Simulation summary

Ti2HgCl4 (C2/m), at 2 GPa
functional: HSE12s
calculated E_gap: 0.27 eV

delta-titanium(III) nitride
functional: LAK
D(E) averaged from about 0.2 eV below to about 0.2 eV above EF: 0.427 states/eV per atom
mean Fermi speed: 7.041 10⁵ m/s

V3Ag (Cmmm), on the lattice of V3Zn
functional: PBEsol
D(E) averaged from about 0.2 eV below to about 0.2 eV above EF: 0.908 states/eV per atom
mean Fermi speed: 3.203 10⁵ m/s
ħω_p (directional average): 5.298 eV
direction-averaged ρλ: 7.852 10⁻¹⁶ Ω m²

AgRhCo4Al6 (I4/mmm)
functional: PET-OMat-S (machine-learned potential)
formation energy: -0.56 eV per atom

GaGe2Sb (I-42d), at 3 GPa
functional: MACE-MPA-0 (machine-learned potential)
softest optical mode frequency at q = 0 (negative if unstable): 38.26 1/cm

BaCaLa2O5 (Immm)
functional: r²SCAN
softest optical mode frequency at q = 0 (negative if unstable): -146.5 1/cm
mean electronic dielectric constant ε∞: 4.176
long-wavelength refractive index n∞ averaged over polarisation directions: 2.044

SbInSe2 (R-3m)
functional: PBEsol
remark: without LO-TO splitting
top zone-centre optical mode: 143 1/cm

CdZn4SeTe4 (R3m), biaxial ε∥ = -2.4%, (10-10) plane
functional: PBEsol
remark: without LO-TO splitting
top zone-centre optical mode: 228 1/cm

NaAg3ZrTe4 (P-43m)
functional: AK13
orientationally averaged effective hole mass (harmonic average): 0.731 m_0

In4PAsSb2 (Pmm2)
functional: PET-OMat-S (machine-learned potential)
remark: without LO-TO splitting
top zone-centre optical mode: 265 1/cm

YTaAl4 (F-43m)
functional: PET-MAD-S 1.6 (machine-learned potential)
softest optical mode frequency at q = 0 (negative if unstable): 129.0 1/cm

Ni4AuGa3 (P4/mmm)
functional: PBEsol
volume per atom: 12.3 Å³/atom